First-principles data

NiKRb2O3 (P2_1/c)
functional: PBE+U
ΔEf: -1.33 eV/atom

VHfO4 (P-4m2)
functional: DFT-PBEsol
ΔEf: -2.76 eV/atom

HfSiN2O (Cm)
functional: DFT (LDA)
remark: doubtful: it includes the strain energy of another functional's geometry
ΔEf: -2.09 eV/atom

ZrSi3O8 (P-4m2)
functional: DFT-r2SCAN
ΔEf: -3.06 eV/atom

Pb2CaSb2 (P-3m1)
functional: PET-MAD-S 1.6 (machine-learned potential)
ΔEf: -0.38 eV/atom

NbHf2O6 (P-3m1)
functional: DFT-PBE
remark: doubtful: it includes the strain energy of another functional's geometry
ΔEf: -3.03 eV/atom

ordered VSi1.5Ge0.5 (Amm2)
functional: AM05
ΔEf: -0.48 eV/atom

GeCO4 (F-43m)
functional: SevenNet-l3i5+D3(BJ) (machine-learned potential)
ΔEf: -0.99 eV/atom

Cs2LiMnF6 (Fm-3m)
functional: DFT-PBEsol
ΔEf: -2.69 eV/atom

GaIn2P3 (P3m1)
functional: PET-OMAD-S (machine-learned potential)
ΔEf: -0.24 eV/atom

HfMn (P-6m2)
functional: DFT-PBEsol
remark: not the ground state
ΔEf: 0.36 eV/atom

PtTaS2Se2 (C2/m)
functional: MACE-MPA-0 (machine-learned potential)
remark: doubtful: it includes the strain energy of another functional's geometry
ΔEf: -0.56 eV/atom